DFT results

DFT-PBEsol gives an isolated Hf adatom on Ru(10-10) (remark: the same calculation in r2SCAN+rVV10 missed its lab check on barriers; the search for paths was incomplete) an Ea for hopping along the fast-diffusion direction of 0.073 eV and an activation energy for surface diffusion by hopping, second-lowest-barrier direction of 1.296 eV.
r2SCAN on HSE06 geometries predicts that Pd_Si in beta-Si3N4 (P63/m) (charge 0, spin 1, about C1 symmetry, nucleus: N with 2 Si at 1.71 to 1.72 Å and 1 Pd at 1.88 Å, 1.88 Å from the atom with the most spin) (remark: the ground state is unsure) has a ¹⁴N nuclear quadrupole coupling constant of 2.38 MHz and a site spin magnetisation (Voronoi-cell integration) of 0.295 electrons.
DFT-r2SCAN gives the Li_i–Fe_Ga complex in GaN (charge 0, Cs symmetry, local vibrational mode: the 3rd highest of 6, in a phonon gap) (remark: its lab check passed, but had no case like this) a Δω_harm (⁷Li → ⁶Li at the defect) of 20.2 1/cm.
rev-vdW-DF2 gives an ordered monolayer of the alkene C8H8 (Si-H* + R-CH=CH2 → Si-CH2CH2R*, R = phenyl) on Si(110) surface whose outermost atoms are each bonded to one terminal H (3.19 molecules per square nanometre, with 2 in the computational cell) (remark: this kind of calculation missed its lab check; such tilts were far too large) an average inclination of the tails to the substrate normal of 45 degrees.
DFT-HSE06 gives Ga vacancy near the interface of coherently strained Al0.5Ga0.5N on GaN(0001) (4.1 Å into Al0.5Ga0.5N off interface 1, where GaN presents its Ga face (0001) to Al0.5Ga0.5N, 4×N coordination) (remark: one site in one model; shallow levels aren't counted; the defect moves or rebonds away from this site) a stable charge state at the VBM of GaN of 4 e and a stable charge q at the GaN conduction-band edge Fermi level position of -3 e.
rev-vdW-DF2 gives Al(CH3)3 adsorbed on Al-terminated γ-TiAl(110) precovered with 8.8 CH3 per nm² (slab cell with a surface area of 1.37 nm²) (remark: the surface itself rearranges; an adsorbed state may be short-lived; it may split as it lands; the layer has a lower arrangement that the search missed; the search may have missed a lower arrangement of the layer; may include a further rebuilding of the surface; the layer is metastable) an Al-C bond length of the adsorbed species of 1.97 Å.
ωB97M-V/SMD//B3LYP-D4 predicts that hydrolysis of the Si–O bond in the SiO2 cluster model Si(OSiH3)F2-OSiH3 by H2O in aqueous solution (in neat water with 6 additional explicit waters, associative route) (remark: this method missed its lab check) has a Gibbs energy change ΔG for forming the prereaction complex from the separated reactants at 25 °C of 25.4 kJ mol⁻¹, a relative Gibbs energy of TS1 (Si-O formation, 25 °C, separated reactants taken as zero) of 37.9 kJ mol⁻¹, a Gibbs free energy at 25 °C of adduct intermediate Int1 referenced to the infinitely separated reactants of 24.3 kJ mol⁻¹, a G_rel of intermediate 2 (adduct, 25 °C, reference: reactants at infinite separation) of 22.4 kJ mol⁻¹, a free energy of the third transition state (Si-O bond breaking with hydrogen transfer) with respect to the isolated reactants at 25 °C of 43.3 kJ mol⁻¹ and a ΔG(separated reactants → product complex) at 25 °C of 29.7 kJ mol⁻¹.
DFT-r2SCAN gives Pd at the coincidence interface of Cu(111) with Al-terminated wurtzite AlN(0001) (one solute atom per 0.72 nm², matched at 13:9 surface cells, rotated by 13.9°, AlN strained by -2.2% and -2.2%) (remark: not checked against measurements; an idealized interface, with no sites tried inside the AlN; the conductor would break within itself first) a free-surface segregation energy of a solute from a substitutional site in bulk Cu to the Cu fracture surface (negative if bound) of -0.19 eV.
HSE06 on r2SCAN+rVV10 geometries gives zinc blende GaN co-doped with 2.08% Li and 4.17% Ti on the cation sites (unstressed, disorder represented by a single Ga45Ti2LiN48 quasirandom cell) (remark: not checked against measurements) an energy relative to the wurtzite phase of 27.4 meV per formula unit.
rev-vdW-DF2 predicts that the reaction Al(CH3CH(CH2)CH3)3Cl* → Al(CH3CH(CH2)CH3)2Cl* + CH3CH(CH2)CH3* on Al/Cu-terminated θ-CuAl2(101) (remark: this method puts whole depositions too far uphill) has a reaction energy with each species adsorbed separately of -0.85 eV.
rev-vdW-DF2 gives the surface reaction AlH(CH3)2* → Al(CH3)2* + H* on aluminum-terminated RuAl(100) precovered with 1.9 PF3/nm² (slab cell with a surface area of 1.07 nm²) (remark: this method puts whole depositions too far uphill; it may split as it lands) a reaction energy with each species adsorbed separately of 0.42 eV.
DFT-PBEsol predicts that the band of the bend of OH bonded to Si (mixed with the Si-O stretch of OH bonded to Si; motion of the slab's own bonds; 5 modes per cell) at the reacting site after the step O-SiMe3* + BCl3 → O-BCl2* + SiMe3Cl (earlier: SiMe3(NMe2) binds at O-H and loses NMe2 as HNMe2) on hydroxylated (101) face of α-cristobalite SiO2 with 4.9 OH nm⁻² present as single silanols (1.6 nm² per periodic cell) (remark: not checked against measurements; the product may have lower forms) has an absolute IR intensity A per cell (E-field perpendicular to the surface) of 250 km/mol.
DFT-r2SCAN predicts that substitutional zinc (Zn_Hf) near the interface in an amorphous HfO2-on-InGaZnO4 stack, both layers amorphous (6-coordinated site (all O) in amorphous HfO2, 2.6 Å away from interface 2) (remark: one site in one model; a metastable level in HSE06; the glass itself may hold the carrier; the same calculation in HSE06 missed its lab check) has a defect level (-1/-2) above EV of a-InGaZnO4 of 0.70 eV.
harmonic transition-state theory on rev-vdW-DF2 gives the decomposition of Si2H6* into SiH3SiH2* and H* over Si-terminated C54 TiSi2(111) with C6H6 preadsorbed at 1.7 × 10¹⁴ cm⁻² (slab cell with a surface area of 1.82 nm²) (remark: this method missed its lab check on clean surfaces' barriers) a 300 °C reverse rate constant per site at unit coverages, log10(k/s⁻¹) of 9.9 and a log10(sr) at 300 °C, with sr the reactive sticking coefficient without blocking by the layer of 0.0.
DFT (LDA) gives NaTaO3 (perovskite) ((111) epitaxial film at a biaxial misfit strain of +2%, P21/c phase, pseudocubic axes chosen so that a ≤ b ≤ c) (remark: the same calculation in r2SCAN+rVV10 missed its lab check; r2SCAN+rVV10 missed a lab check of how strain shifts anatase's soft mode; the soft mode is very sensitive to the pseudopotentials) a frequency of the soft mode polarized along a of 85 1/cm, a soft-mode frequency along the b axis of 85 1/cm, a frequency of the soft mode polarized along c of 81 1/cm, an a-axis soft-mode contribution normalized to the a-axis ionic dielectric constant of 0.52, a fraction of the b-axis ionic permittivity due to the soft mode of 0.52 and a c-axis soft-mode contribution normalized to the c-axis ionic dielectric constant of 0.89.
DFT-PBEsol gives the band of the C-H stretch of CH bonded to two C and Mo (one mode per cell) at the reacting site before the step C5H5* → C5H4* + H* (earlier: Cp is adsorbed alone) on bare molybdenum (110) substrate (1.1 nm² per periodic cell) (remark: such values missed their lab check in r2SCAN+rVV10) a harmonic vibrational wavenumber ν̃ of 3129 1/cm.
RPBE//rev-vdW-DF2 gives the reaction Ir(CH2CHCH2)(CO)3* + H* → Ir(CO)3* + CH3CHCH2* on Si-terminated IrSi(011) (axes b < a < c) (remark: a lower path, on which other bonds change too, may exist; a much lower path may exist) a reaction barrier referenced to the separately adsorbed reactants of 0.95 eV.
r2SCAN on HSE06 geometries predicts that F on O's site next to Sc on Hf's site in HfZrO4 (Pc) (polar orthorhombic phase, Hf and Zr in alternate (001) planes, charge +1, spin 1/2, on the O site with 2 Hf and 1 Zr at a mean 2.11 Å, about C1 symmetry, nucleus: O with 2 Zr at 2.06 to 2.15 Å and 1 Hf at 2.13 Å, 2.68 Å from the atom with the most spin) (remark: a lower, rearranged state exists) has an eQV_zz/h at the ¹⁷O nucleus of 0.81 MHz and a site spin magnetisation (Voronoi-cell integration) of 0.054 electrons.
TASK predicts that the As_Ga centre near the interface of HfO2-capped GaAs(110) (1.1 Å from interface 2 toward the GaAs bulk, bottom (110) GaAs/HfO2 boundary, bonds to 3 As + 1 O) (remark: one site in one model; the same calculation in HSE06 missed its lab check) has a U_eff (q = +1) of -0.44 eV.
transition-state theory with Eckart tunneling on r2SCAN-D4//ωB97X-D3(BJ) gives Al(C2H5)Cl2 + HCl → AlCl3 + C2H6 (gas-phase protonolysis) (remark: the same calculation in ωB97M-V missed its lab check on rates) a log₁₀ of the rate coefficient in cm³ molecule⁻¹ s⁻¹ at 100 °C in the high-pressure limit of -12.5, a log₁₀ of the rate coefficient in cm³ molecule⁻¹ s⁻¹ at 200 °C in the high-pressure limit of -12.7, a log₁₀ of the rate coefficient in cm³ molecule⁻¹ s⁻¹ at 300 °C in the high-pressure limit of -12.7 and a log₁₀ of the rate coefficient in cm³ molecule⁻¹ s⁻¹ at 400 °C in the high-pressure limit of -12.8.
ωB97M-V/SMD//B3LYP-D4 predicts that breaking of the Si-B bond in SiF3-BH3⁻ by HF2⁻ in aqueous solution, with the anion as a cluster model of boron-doped silicon (3 additional explicit water molecules, 1 M etchant, associative mechanism) (remark: this method missed its lab check; continuum solvation is poor at so high a charge) has a ΔG(separated reactants → product complex) at 25 °C of -93.4 kJ mol⁻¹.
DFT-r2SCAN predicts that Cu3Sn (Pmmn) (D0a with b < c < a, tensile loading in the [100] direction, remaining five stress components at zero) has a transverse strain perpendicular to the loading direction and to [010] at 10.6% tensile strain of -4.8 %, a transverse strain perpendicular to the loading direction and to [010] at 11.2% tensile strain of -5.5 % and a transverse strain perpendicular to the loading direction and to [010] at 12.5% tensile strain of -6.7 %.
HISS gives Cr on B's site in BN (F-43m) (net spin 4 μB at charge -1 and 5 μB at charge -2) a total mass-weighted distortion ΔQ (-1/-2) of 0.47 amu^½ Å and a maximum atomic displacement between charge states -1 and -2 of 0.05 Å.
DFT-PBEsol predicts that randomly placed Sb atoms on Al sites in Al (Fm-3m) (12.0 per 100 lattice sites) (remark: a cell changed shape, which a film might not allow) has a density of 3.58 g/cm³ and a volume dilatation referred to a perfect lattice of as many sites (uncertain by no less than 0.5 percentage points) of 9.7 %.
ωB97X-D3(BJ) gives the product complex of the gas-phase protolysis Ni(CH2CHCH2)Cp + HBr → Ni(CH2CHCH2)Br + CpH (singlet) a S − ΣS(free reactants) at 298 K, 1 bar of -134.9 J/(mol K) and a Hirshfeld charge of the first reactant fragment of 0.28 e.
PBEsol ΔSCF on r2SCAN+rVV10 geometries gives a Ti atom (in Cl3Ti; bonded to 3 Cl, and to 2 O of the surface) of the adsorbed product of the step TiCl4 → TiCl3* + Cl* on pristine β-Ga2O3(010) (at a coverage of 0.73/nm²) (remark: not checked against measurements; the surface is metastable, as it has a lower form; the product may have lower forms; less sure, as electrons probably drifted into a level that the hole pulls down; less sure for a transition metal in a compound) a Ti 2p3/2 chemical shift referenced to the titanium atom bonded to 4 Cl in the free TiCl4 molecule of -1.23 eV.
ωB97X-D3(BJ) predicts that the reactant complex of the gas-phase protolysis Ta(CH3O)(CH3)3Cl + CH3OH → Ta(CH3O)2(CH3)3 + HCl (singlet) has a tantalum–chlorine distance for the bond that the reaction cleaves of 2.39 Å, a Mayer bond order of the Ta–Cl bond broken in the reaction of 1.01, a hydrogen–oxygen distance for the bond that the reaction cleaves of 0.96 Å, a Mayer bond order of the H–O bond broken in the reaction of 0.94, a Ta-O bond distance (bond that forms during the reaction) of 2.49 Å and a Ta–O Mayer BO (bond made in the reaction) of 0.22.
RPBE + harmonic transition-state theory on rescaled r2SCAN geometries and vibrations predicts that I interstitial migration in TiC (Fm-3m) (ground state I on a C site with the C atom pushed out, 1 bar I2, dilute limit, no compound formation) (remark: not checked against measurements; the small cell strains the interstitial, raising its energy; the small cell strains the saddle, raising its energy; a lower path may have been missed) has a log10 P (permeability in atoms/m/s, T = 100 °C) of -176.2, a log10 P (permeability in atoms/m/s, T = 400 °C) of -89.5 and a log10 P (permeability in atoms/m/s, T = 800 °C) of -49.3.
DD-PBE0 on HSE06 geometries gives the V_Zn–Ag_Zn complex in ZnO (charge 0, spin 1/2, about Cs symmetry, nucleus: Zn with 4 O at 1.97 to 1.98 Å, 2.99 Å from the atom with the most spin) (remark: the isotropic part lacks core polarization) an isotropic hyperfine coupling constant of ⁶⁷Zn of -3.90 MHz and a b(⁶⁷Zn) (hyperfine convention A∥ = a + 2b) of 0.07 MHz.
r2SCAN molecular dynamics predicts that the recoil ejection of TiO from the surface of bare TiN(100) modified by 2:1 O-for-N replacement (1.4/nm²) (Ti at z_top − 2.24 Å (z_top = highest atom), TiO kicked as one unit along the outward normal with its shared ligands, bonded to the surface via 4 Ti-N and 4 O-Ti, A = 0.71 nm², T = 0 K, 12.45 eV recoil, single trajectory) has a magnetic moment summed over the atomic spheres of the TiO at 8.82 fs of 0.76 μB, a magnetic moment summed over the atomic spheres of the TiO at 18.4 fs of 1.04 μB, a magnetic moment summed over the atomic spheres of the TiO at 29.06 fs of 1.20 μB, a magnetic moment summed over the atomic spheres of the TiO at 42.02 fs of 1.08 μB, a magnetic moment summed over the atomic spheres of the TiO at 60.04 fs of 1.41 μB and a magnetic moment summed over the atomic spheres of the TiO at 82.49 fs of 1.42 μB.
ωB97M-V/C-PCM//B3LYP-D4 gives aqueous Si–Si bond cleavage in SiF3-SiH3 (a cluster model of silicon) by H2O with the assistance of NH3 (3 additional explicit water molecules, 1 M etchant, associative mechanism) (remark: this method missed its lab check) a Gibbs energy change ΔG for forming the prereaction complex from the separated reactants at 25 °C of 23.6 kJ mol⁻¹, a Gibbs free energy of the first transition state (Si-O bond formation and 2 H transfers) relative to the separated reactants at 25 °C of 33.2 kJ mol⁻¹, a Gibbs free energy at 25 °C of adduct intermediate Int1 referenced to the infinitely separated reactants of -26.0 kJ mol⁻¹, a ΔG‡ of TS2 (Si–Si scission, 25 °C) measured from the separated reactants of 47.9 kJ mol⁻¹, a Gibbs free energy of the second intermediate (bond cleaved, new group on the central atom) relative to the separated reactants at 25 °C of 38.1 kJ mol⁻¹ and a ΔG(TS3, 2 H transfers) vs. separated reactants at 25 °C of 35.3 kJ mol⁻¹.
r2SCAN+rVV10 gives Fe on Mo's site beside O on S's site in free-standing monolayer 2H-MoS2 a most stable charge state for EF at midgap of 0.00 e.